{"compound": "bare AlN(10-10)", "system": "surface N atom (bonded to 3 Al, and to N of the adsorbate; 0.1 Å below the adsorbate-free surface's top heavy atom) beside intact adsorbed N2O, coverage 1.08 per nm²", "method": "r2SCAN+rVV10", "shortest bond length N-Al [Å]": 1.89, "longest bond length N-Al [Å]": 1.90, "bond length N-N (to the adsorbate) [Å]": 1.44}